Computed values

## rhombohedral HfZrC (space group R3m)
DFT (LDA) results
E<sub>f</sub>: -0.7 eV/atom

## cubic LiMgRhSn (space group F-43m)
DFT (r2SCAN) results
remark: doubtful: it includes the strain energy of another functional's geometry
E<sub>f</sub>: -0.6 eV/atom

## trigonal Pb<sub>2</sub>CdTe<sub>3</sub> (space group P-3m1)
PET-OMAD-S (machine-learned potential) results
E<sub>f</sub>: -0.3 eV/atom

## trigonal ScYGaN<sub>3</sub> (space group P3m1)
DFT (PBEsol) results
E<sub>f</sub>: -1.3 eV/atom

## CdZnSe2 (space group P-4m2)
DFT (LDA) results
E<sub>f</sub>: -0.6 eV/atom

## tetragonal cesium superoxide
DFT (r2SCAN) results
E<sub>f</sub>: -0.8 eV/atom
experiment: formation enthalpy -141.46 kcal/mol for Cs2O4

## Sc3PbS4 (space group Pm-3m)
DFT (PBEsol) results
E<sub>f</sub>: -1.4 eV/atom

## trigonal ordered Ta<sub>0.5</sub>Nb<sub>0.5</sub>C (space group P-3m1)
MACE-MPA-0 (machine-learned potential) results
E<sub>f</sub>: -0.3 eV/atom

## SiC (space group P-6m2)
PET-OMat-S (machine-learned potential) results
E<sub>f</sub>: 1.1 eV/atom
experiment: SiC (phase not stated): formation enthalpy -0.338 eV/atom (298 K, marked uncertain)

## TiTaCu2 (space group Fm-3m)
DFT (r2SCAN) results
E<sub>f</sub>: 0.1 eV/atom

## TaRuNiAl (space group P4mm)
DFT (PBE) results
remark: doubtful: it includes the strain energy of another functional's geometry
E<sub>f</sub>: -0.4 eV/atom

## rhombohedral Mg<sub>3</sub>S<sub>2</sub> (space group R32)
LAK results
remark: doubtful: it includes the strain energy of another functional's geometry
E<sub>f</sub>: -0.7 eV/atom

## cubic zinc oxide (ZnO) (space group F-43m)
DFT (PBEsol) results
E<sub>f</sub>: -1.5 eV/atom
experiment: ZnO (zincite, P63mc): formation enthalpy -1.8048 eV/atom (298 K)

## PdCuSnSb (space group P3m1)
PET-MAD-S 1.6 (machine-learned potential) results
E<sub>f</sub>: -0.2 eV/atom

## Zr3TiN4 (space group Pm-3m)
DFT (PBEsol) results
E<sub>f</sub>: -1.9 eV/atom

## cubic W<sub>3</sub>Nb (space group Pm-3m)
DFT (PBEsol) results
E<sub>f</sub>: 0.5 eV/atom

## ScGaAl2N4 (space group P-42m)
MACE-MPA-0 (machine-learned potential) results
E<sub>f</sub>: -1.2 eV/atom

## hexagonal Ti<sub>2</sub>RuC (space group P6<sub>3</sub>/mmc)
AM05 results
remark: doubtful: it includes the strain energy of another functional's geometry
E<sub>f</sub>: -0.6 eV/atom

## trigonal ScGaAlN<sub>3</sub> (space group P3m1)
PET-MAD-S 1.6 (machine-learned potential) results
E<sub>f</sub>: -1.3 eV/atom

## monoclinic B<sub>2</sub>PN (space group Cm)
PET-OMAD-S (machine-learned potential) results
E<sub>f</sub>: -0.4 eV/atom

## HfNiGe (space group F-43m)
DFT (r2SCAN) results
E<sub>f</sub>: -0.8 eV/atom

## tetragonal MgPd<sub>3</sub> (space group I4/mmm)
DFT (PBEsol) results
E<sub>f</sub>: -0.4 eV/atom

## cubic TiMo (space group Pm-3m)
DFT (PBE) results
E<sub>f</sub>: 0.0 eV/atom

## tetragonal Ir<sub>2</sub>RhPt (space group P4mm)
PET-MAD-S 1.6 (machine-learned potential) results
E<sub>f</sub>: 0.0 eV/atom